Computed values

According to DFT-PBEsol, the (100) facet of Mn2SiGe (space group P2_1) (4.6 Å film) has a surface formation energy of 1.87 J/m2.
According to DFT-PBEsol, the (010) facet of Ta2O5 (space group Cmmm) (19.5 Å film) has a surface formation energy of 0.74 J/m2.
At the DFT-PBEsol level, the (010) facet of CoNiAs2 (space group Pnnm) (12.5 Å film) shows a surface formation energy of 1.20 J/m2.
At the DFT (LDA) level, the (001) facet of C54 TiSi2 (4.2 Å film) shows a surface formation energy of 2.16 J/m2.
In the lab, HfC (phase not stated) shows a mean surface energy of 2.13 J/m² (1723 K, multiphase equilibrium). According to DFT-PBE, the (001) facet of rocksalt HfC (space group Fm-3m) (9.2 Å film) (remark: doubtful: it includes the strain energy of another functional's geometry) has a surface formation energy of 1.76 J/m2.
According to DFT-PBEsol, the (110) facet of Mn2CoNi (space group P4/mmm) (8.1 Å film) has a surface formation energy of 2.40 J/m2.
According to DFT-PBEsol, the (11-20) facet of Si2CGe (space group R3m) (8.4 Å film) has a surface formation energy of 0.63 J/m2.
At the PET-MAD-S 1.6 (machine-learned potential) level, the (100) facet of TaZrCu (space group I4mm) (7.2 Å film) shows a surface formation energy of 2.25 J/m2.
According to PET-MAD-S 1.6+D3(BJ) (machine-learned potential), the (11-20) facet of Al2PSb (space group R3m) (4.1 Å film) has a surface formation energy of 0.66 J/m2.
Experimentally, SiO2 (quartz, P3121) has a mean surface energy of 0.78 J/m² (powder). According to optB88-vdW, the (0001) facet of alpha-quartz SiO2 (12.9 Å film) (remark: doubtful: it includes the strain energy of another functional's geometry) has a surface formation energy of 2.41 J/m2.
According to MACE-MPA-0 (machine-learned potential), the (10-10) surface of Sc2InN3 (space group P-3m1) (5.6 Å film) has a surface formation energy of 2.16 J/m2.
At the DFT-PBEsol level, the (110) facet of L21 Ni2MnSn (4.2 Å film) shows a surface formation energy of 1.51 J/m2.